InSb (F-43m) with Sn on 1.56% of the In sites (2.3×10²⁰ cm⁻³), periodic array of neutral dopants, at the undoped r2SCAN+rVV10 lattice, no spin-orbit coupling by TASK on r2SCAN geometries (remark: not checked against measurements; the sampled k-points may miss some valleys) -> Fermi energy measured from the bottom of the conduction band 0.924 eV
Zn₂SnO₄ (P₄₁₂₂) doped with Ga on 3.12% of the Zn sites (7.7×10²⁰ cm⁻³), neutral impurity under periodic boundary conditions, site surrounded by 6 O, site-symmetry group 2, cell held at the undoped r2SCAN lattice, without spin-orbit coupling by r2SCAN (remark: not checked against measurements; another form is close in energy, and other methods may prefer it) -> Fermi energy measured from the bottom of the conduction band 0.968 eV
crystalline InGaZnO₄ (R3m) at a substitutional P doping level of 1.4×10²¹/cm³ (Zn-site fraction 11.1%), crystalline, Ga and Zn in distinct layers, ordered neutral dopants, lattice constants fixed at pristine r2SCAN values, dopant site symmetry m, SOC neglected by LAK on r2SCAN geometries (remark: not checked against measurements; the host is distorted throughout the cell; another form is close in energy, and other methods may prefer it) -> Fermi energy measured from the bottom of the conduction band 1.000 eV
InN in the P63mc structure containing 8.9×10²⁰ oxygen impurities per cubic centimeter on 2.78% of the nitrogen lattice positions, periodic charge-neutral doping, pristine r2SCAN lattice constants, SOC not included by LAK on r2SCAN geometries (remark: not checked against measurements) -> Fermi level relative to the conduction band minimum of the undoped host at the same electron concentration with a jellium background 1.523 eV
AlN in the P63mc structure containing 6.7×10²⁰ oxygen impurities per cubic centimeter on 1.39% of the nitrogen lattice positions, periodic charge-neutral doping, pristine r2SCAN lattice constants, SOC not included by LAK on r2SCAN geometries (remark: not checked against measurements; the sampled k-points may miss some valleys) -> Fermi level relative to the conduction band minimum of the undoped host at the same electron concentration with a jellium background 0.723 eV
Zr-doped MgZnO₂ (Pmc2₁) with 3.12% of the Mg sites replaced by Zr (6.6×10²⁰ cm⁻³), chemically ordered alloy, periodic neutral impurities, r2SCAN lattice of the undoped host, spin-orbit coupling neglected by TASK on r2SCAN geometries (remark: not checked against measurements) -> Fermi level relative to the conduction band minimum of the undoped host at the same electron concentration with a jellium background 1.033 eV
F-43m AlP containing 3.8×10²⁰ cm⁻³ of Sn_Al defects (1.56% of Al sites), periodic charge-neutral doping, pristine r2SCAN lattice constants, SOC not included by TASK on r2SCAN geometries (remark: not checked against measurements) -> Fermi energy measured from the bottom of the conduction band 0.230 eV
F-43m CdTe containing 2.3×10²⁰ cm⁻³ of I_Te defects (1.56% of Te sites), neutral dopant repeated periodically, cell clamped at the dopant-free r2SCAN+rVV10 lattice, SO coupling ignored by r2SCAN (remark: not checked against measurements) -> rigid-band Fermi level above the CBM of the pristine host at the same electron density 0.777 eV, electronic density of states at E_F from the undoped band structure, rigidly filled with the same number of conduction electrons 7.1e+20 per eV per cm³
α-Ga2O3 (R-3c) with Ta on 3.12% of the Ga sites (1.3×10²¹ cm⁻³), periodic array of neutral dopants, at the undoped r2SCAN lattice, site symmetry 1, no spin-orbit coupling by TASK on r2SCAN geometries (remark: not checked against measurements; another form is close in energy, and other methods may prefer it; dopant states pin the Fermi level, so the carrier count is an estimate) -> Fermi energy measured from the bottom of the conduction band 0.876 eV